* GaNiPtCo (space group P4/nmm, No. 129): mBEEF density of states within about 0.2 eV of the Fermi level 0.650 states/eV per atom, spin polarisation near the Fermi level -64.72 %, largest spin moment on one atom 1.489 μB
* Ir<sub>2</sub>Ca<sub>3</sub>Sr<sub>2</sub> (space group C2/m, No. 12): optB86b-vdW density of states within about 0.2 eV of the Fermi level 0.486 states/eV per atom
* Co2NiGa3 (space group P4/mmm): HSE06 density of states within about 0.2 eV of the Fermi level 0.166 states/eV per atom
* Ta<sub>3</sub>ZrC<sub>4</sub> (space group C2/m, No. 12), ε_[100] = -0.8%, uniaxial: PBEsol density of states within about 0.2 eV of the Fermi level 0.295 states/eV per atom, energy relative to the unstrained cell 1.036 meV/atom, uniaxial stress, positive in tension -3.652 GPa
* Cu<sub>4</sub>IrTi (space group F-43m, No. 216), ε<sub>biax</sub> = +2.4% in the (001) plane: r2SCAN+rVV10+SOC density of states within about 0.2 eV of the Fermi level 0.785 states/eV per atom, energy relative to the unstrained cell 14.46 meV/atom, mean in-plane stress, positive in tension 7.492 GPa
* Al<sub>5</sub>SiTe<sub>4</sub> (space group I4/m, No. 87): HSE06 density of states within about 0.2 eV of the Fermi level 0.242 states/eV per atom
* Ga<sub>2</sub>Nb<sub>3</sub> (space group P4/mbm, No. 127), in the Nb<sub>3</sub>Sn<sub>2</sub> lattice: r²SCAN density of states within about 0.2 eV of the Fermi level 0.465 states/eV per atom
* ZnCaSi (space group P6<sub>3</sub>/mmc, No. 194): r²SCAN density of states within about 0.2 eV of the Fermi level 0.203 states/eV per atom
* Al<sub>5</sub>Cu<sub>4</sub>Mn (space group P4/mmm, No. 123), ε<sub>biax</sub> = -0.75% in the (100) plane: r²SCAN (remark: doubtful) density of states within about 0.2 eV of the Fermi level 0.272 states/eV per atom
* Co<sub>5</sub>Zr (space group F-43m, No. 216), uniaxial strain ∥ [111]: -3.6%, transverse dimensions constant: HSE06 density of states within about 0.2 eV of the Fermi level 0.357 states/eV per atom, spin polarisation near the Fermi level -8.18 %, largest spin moment on one atom 1.863 μB
* MnFe (space group P-3m1): EV93 density of states within about 0.2 eV of the Fermi level 1.093 states/eV per atom
* GaMn<sub>2</sub>Nb (space group Fm-3m, No. 225), in the MoMn<sub>2</sub>Ga lattice: BEEF-vdW density of states within about 0.2 eV of the Fermi level 0.851 states/eV per atom, mean Fermi velocity 1.958 10⁵ m/s, spin polarisation near the Fermi level -92.36 %, largest spin moment on one atom 1.276 μB
* InNi<sub>3</sub> (space group P6<sub>3</sub>/mmc, No. 194), spin polarisation off: PBEsol density of states within about 0.2 eV of the Fermi level 1.411 states/eV per atom, energy relative to the ferromagnetic start 2.52 meV per Ni atom
* InTi<sub>2</sub>BaO<sub>6</sub> (space group Cm, No. 8), in the BaTi<sub>2</sub>AlO<sub>6</sub> lattice: AM05 density of states within about 0.2 eV of the Fermi level 0.284 states/eV per atom, spin polarisation near the Fermi level 56.19 %, largest spin moment on one atom 0.509 μB
* Pd<sub>5</sub>Co (space group Cmmm, No. 65), at 2.5 gigapascals: r2SCAN-L density of states within about 0.2 eV of the Fermi level 1.221 states/eV per atom, spin polarisation near the Fermi level -54.97 %, largest spin moment on one atom 2.160 μB
* MoNbS<sub>4</sub>, two-dimensional structure, +4% equibiaxial in-plane strain: LDA density of states within about 0.2 eV of the Fermi level 0.450 states/eV per atom